Computed values

Calculations on the initial uptake of MoCl5 after the inhibitor aniline (100 Pa; a full layer wherever it stays) on pristine Mo(110) compared to a-SiO<sub>2</sub> with a surface OH density of 4.1 per nm² (10 Pa precursor partial pressure) with transition-state theory on rev-vdW-DF2//r2SCAN+rVV10 (no better than guessing on published processes) (remark: this method missed its lab check on sticking probabilities; first steps on ideal surfaces, not a film's selectivity; one patch of a glass that a learned potential made; the limits are for a further step that takes 1 s or no time; the slab has a lower form; this approach missed its lab check on selectivity; uptake on SiO2 may be too low) yield a lower limit of log_10[R<sub>uptake</sub>(Mo(110))/R<sub>uptake</sub>(SiO<sub>2</sub>)] at 250 °C of -0.9 and an upper bound of log_10(r_Mo(110)/r_SiO<sub>2</sub>), r = uptake rate, at 250 °C of 2.0.